First-principles data

Task: estimate the DFT (r2SCAN) result for CaAuGe (Pnma).
Answer: Au 5d electron count per atom (filled states) 9.7, DOS-weighted average of E − E$_{F}$ over occupied Au 5d states -5.11 eV, Ge 4s electron count per atom (filled states) 1.6, DOS-weighted average of E − E$_{F}$ over occupied Ge 4s states -8.69 eV, Ge 4p electron count per atom (filled states) 3.6 and DOS-weighted average of E − E$_{F}$ over occupied Ge 4p states -2.93 eV

Task: estimate the DFT (r2SCAN) result for Hf$_{2}$Ni$_{3}$Rh$_{3}$ (No. 47).
Answer: Hf 5d electron count per atom (filled states) 3.0, DOS-weighted average of E − E$_{F}$ over occupied Hf 5d states -3.01 eV, Ni 3d electron count per atom (filled states) 8.8, DOS-weighted average of E − E$_{F}$ over occupied Ni 3d states -1.87 eV, Rh 4d electron count per atom (filled states) 8.3 and DOS-weighted average of E − E$_{F}$ over occupied Rh 4d states -2.73 eV

Task: estimate the DFT (r2SCAN) result for La2MnRh2 (Immm).
Answer: La 5d electron count per atom (filled states) 2.2, DOS-weighted average of E − E$_{F}$ over occupied La 5d states -2.25 eV, La 4f electron count per atom (filled states) 0.2, DOS-weighted average of E − E$_{F}$ over occupied La 4f states -1.90 eV, Mn 3d electron count per atom (filled states) 5.4 and DOS-weighted average of E − E$_{F}$ over occupied Mn 3d states -3.14 eV

Q: What does DFT (r2SCAN) give for HfNbSb (Pnma)?
A: The Hf 5d electron count per atom (filled states) is 3.2, the DOS-weighted average of E − E$_{F}$ over occupied Hf 5d states is -2.57 eV, the Nb 4d electron count per atom (filled states) is 4.5, the DOS-weighted average of E − E$_{F}$ over occupied Nb 4d states is -2.36 eV, the Sb 5s electron count per atom (filled states) is 1.4 and the DOS-weighted average of E − E$_{F}$ over occupied Sb 5s states is -11.03 eV.

Task: estimate the DFT (r2SCAN) result for Zr$_{3}$NiCu$_{2}$ (No. 65).
Answer: Zr 4d electron count per atom (filled states) 3.2, DOS-weighted average of E − E$_{F}$ over occupied Zr 4d states -2.08 eV, Ni 3d electron count per atom (filled states) 8.8, DOS-weighted average of E − E$_{F}$ over occupied Ni 3d states -2.28 eV, Cu 3d electron count per atom (filled states) 9.6 and DOS-weighted average of E − E$_{F}$ over occupied Cu 3d states -3.34 eV

Q: What does DFT (r2SCAN) give for Fe$_{4}$Al$_{3}$B$_{2}$ (No. 123)?
A: The Fe 3d electron count per atom (filled states) is 7.0, the DOS-weighted average of E − E$_{F}$ over occupied Fe 3d states is -2.11 eV, the Al 3p electron count per atom (filled states) is 2.2, the DOS-weighted average of E − E$_{F}$ over occupied Al 3p states is -4.71 eV, the B 2p electron count per atom (filled states) is 2.7 and the DOS-weighted average of E − E$_{F}$ over occupied B 2p states is -4.55 eV.

Q: What does DFT (r2SCAN) give for LaZr4Zn5 (P4/mmm)?
A: The La 5d electron count per atom (filled states) is 2.7, the DOS-weighted average of E − E$_{F}$ over occupied La 5d states is -1.64 eV, the La 4f electron count per atom (filled states) is 0.2, the DOS-weighted average of E − E$_{F}$ over occupied La 4f states is -0.98 eV, the Zr 4d electron count per atom (filled states) is 3.5 and the DOS-weighted average of E − E$_{F}$ over occupied Zr 4d states is -1.66 eV.

Task: estimate the DFT (r2SCAN) result for Sr$_{2}$Pt$_{4}$BiAs$_{3}$ (No. 115).
Answer: As 4s electron count per atom (filled states) 1.7, DOS-weighted average of E − E$_{F}$ over occupied As 4s states -11.59 eV, As 4p electron count per atom (filled states) 3.7 and DOS-weighted average of E − E$_{F}$ over occupied As 4p states -4.16 eV

Q: What does DFT (r2SCAN) give for cubic perovskite LiEuH$_{3}$?
A: The Eu 5d electron count per atom (filled states) is 1.5, the DOS-weighted average of E − E$_{F}$ over occupied Eu 5d states is -4.57 eV, the Eu 4f electron count per atom (filled states) is 6.9, the DOS-weighted average of E − E$_{F}$ over occupied Eu 4f states is -0.38 eV, the H 1s electron count per atom (filled states) is 1.3 and the DOS-weighted average of E − E$_{F}$ over occupied H 1s states is -4.68 eV.

Q: What does DFT (r2SCAN) give for TlSr$_{2}$TaO$_{6}$ (No. 14)?
A: The O 2p electron count per atom (filled states) is 5.1 and the centre of gravity of the occupied O 2p states with respect to the top of the valence band is -1.72 eV.

Q: What does r2SCAN+rVV10 give for C$_{7}$H$_{6}$Cl$_{4}$N$_{2}$O$_{2}$ (No. 9)?
A: The N 2p electron count per atom (filled states) is 3.7, the centre of gravity of the occupied N 2p states with respect to the top of the valence band is -6.04 eV, the Cl 3p electron count per atom (filled states) is 5.0 and the centre of gravity of the occupied Cl 3p states with respect to the top of the valence band is -3.33 eV.

Q: What does DFT (r2SCAN) give for LaScAgAl (F-43m)?
A: The La 5d electron count per atom (filled states) is 2.6, the DOS-weighted average of E − E$_{F}$ over occupied La 5d states is -2.04 eV, the La 4f electron count per atom (filled states) is 0.2, the DOS-weighted average of E − E$_{F}$ over occupied La 4f states is -1.42 eV, the Sc 3d electron count per atom (filled states) is 1.5 and the DOS-weighted average of E − E$_{F}$ over occupied Sc 3d states is -1.44 eV.